First-principles data

* monoclinic ZrO2, Co on the Zr site, charge 0, spin 5/2, about C1 symmetry, nucleus: Zr with 7 O at 2.05 to 2.26 Å, 3.8 Å from the atom with the most spin: hybrid DFT (HSE06) (remark: hardly checked against measurements for such a metal; the isotropic part is numerically unsure by about 3 MHz; the isotropic part lacks core polarization) smallest-magnitude principal value of the ⁹¹Zr hyperfine tensor -3.22 MHz, intermediate-magnitude principal value of the ⁹¹Zr hyperfine tensor -3.34 MHz, ⁹¹Zr principal hyperfine coupling constant of largest magnitude -5.08 MHz
* HfZrO4 (space group Pc, no. 7), complex of a native O interstitial and W on the Hf site, polar orthorhombic phase, Hf and Zr in alternate (001) planes, charge -1, spin 1/2, about C1 symmetry, nucleus: Zr with 7 O at 2.05 to 2.28 Å, 3.48 Å from the atom with the most spin: hybrid DFT (HSE06) (remark: hardly checked against measurements for such a metal; the isotropic part is numerically unsure by about 3 MHz; the isotropic part lacks core polarization) smallest-magnitude principal value of the ⁹¹Zr hyperfine tensor -11.3 MHz, intermediate-magnitude principal value of the ⁹¹Zr hyperfine tensor -12.2 MHz, ⁹¹Zr principal hyperfine coupling constant of largest magnitude -14.5 MHz